Calculated properties

α-cristobalite SiO<sub>2</sub>(101) surface with 4.9 single silanol groups per nm², gain peak (mostly the antisymmetric C-H stretch of CH3 bonded to Si) in the infrared difference spectrum (after less before, reacting groups only, field normal to the surface, 20 cm-1 line width) of the step O-H* + SiMe3(NMe2) → O-SiMe3* + HNMe2, supercell cross-section 1.6 nm² by r2SCAN+rVV10 (remark: such values missed their lab check in r2SCAN+rVV10; the product may have lower forms) -> ω<sub>harm</sub> 3098 cm⁻¹